Simulation summary

Ti2Mo2GeSi (P4mm, No. 99) | SevenNet-l3i5 (machine-learned potential) | elastic stiffness constant C11 203.4 GPa | elastic stiffness constant C12 213.2 GPa | elastic stiffness constant C13 102.6 GPa | elastic stiffness constant C33 326.5 GPa | elastic stiffness constant C44 87.36 GPa | maximum phonon frequency at Γ (simulation cell) 380.9 1/cm
Cs2LaReN4 (I-4) | SevenNet-0+D3(BJ) (machine-learned potential) | elastic stiffness constant C11 73.29 GPa | elastic stiffness constant C12 21.28 GPa | elastic stiffness constant C13 30.69 GPa | elastic stiffness constant C33 28.32 GPa | elastic stiffness constant C44 0.17 GPa | maximum phonon frequency at Γ (simulation cell) 906.5 1/cm